{"compound": "reaction H2* → 2 H* on Ru(0001) precovered with 2.5 chd per nm²", "system": "1.59 nm² cell, chd: 1,3-cyclohexadiene", "method": "RPBE//rev-vdW-DF2", "reverse barrier referenced to the products adsorbed separately [eV]": 0.67, "transition-state energy referenced to the vapour-phase reactant [eV]": 0.02}
{"compound": "CH3CHCH2 on the Al/Ni-terminated (110) surface of NiAl", "method": "r2SCAN+rVV10//rev-vdW-DF2", "remark": "the same calculation in rev-vdW-DF2 missed its lab check on binding energies", "ΔG_ads (harmonic approximation, 200 °C, 10 Pa) [eV]": 0.71, "ΔG_ads (harmonic approximation, 300 °C, 10 Pa) [eV]": 0.96, "ΔG_ads (harmonic approximation, 400 °C, 10 Pa) [eV]": 1.21}
{"compound": "single Ag atom on suspended graphene with one C vacancy and N substituted at all 3 rim sites", "system": "at the transition state for passing through", "method": "r2SCAN+rVV10", "perpendicular distance from the mid-plane of the sheet [Å]": 0.02, "Bader partial charge of silver [e]": 0.77, "Hirshfeld atomic spin moment, Ag [μB]": 0.00, "net spin moment [μB]": 0, "nearest-neighbour Ag–N distance [Å]": 1.92, "nearest-neighbour Ag–C distance [Å]": 2.30}
{"compound": "bilayer of GaSe-type In2SSe (Se-In-In-S from the bottom) on InSe in AbbA CbbC stacking", "system": "sites lettered from the bottom, anions in capitals, strained to a common lattice", "method": "r2SCAN+rVV10", "remark": "not checked against measurements", "valence-band maximum (VBM) energy referenced to the upper vacuum level, at a fraction 0.19 of the path from Γ to K [eV]": -6.165, "layer 1 character of the valence-band maximum (bottom layer = 1) [%]": 49, "layer 2 character of the valence-band maximum (bottom layer = 1) [%]": 51, "CBM at Γ vs. vacuum (top surface) [eV]": -4.607, "fraction of the CBM state localized on layer 1 from the bottom [%]": 34, "fraction of the CBM state localized on layer 2 from the bottom [%]": 66}